PBEsol on r2SCAN+rVV10 geometries predicts that a polar o-phase (Pca21) ZrO2 (111) film with 6 layers of metal ions and vacuum on both sides (polar axis c, with 1 × (OH⁻ added on the positive face and H⁺ added on the negative face), doped with 1 Ti for Zr per 46 Å² cell, dopants in the outermost cation layer at the polarization's negative face) (remark: not checked against measurements) has a dissolution energy of rutile TiO2 with displaced host cations forming monoclinic ZrO2 of 0.160 eV per Ti.
r2SCAN on r2SCAN+rVV10 geometries predicts that a free-standing (111) slab of monoclinic (P21/c) Hf0.5Zr0.5O2 with 6 cation layers (Hf and Zr in alternate planes, bare, doped with 1 Ti for Hf per 49 Å² cell, dopants in the second cation layer) (remark: not checked against measurements) has a dissolution energy of rutile TiO2 with displaced host cations forming monoclinic HfO2 of 0.162 eV per Ti and a change in E_vac(dopant side) − E_vac(far side) due to doping of 0.13 eV.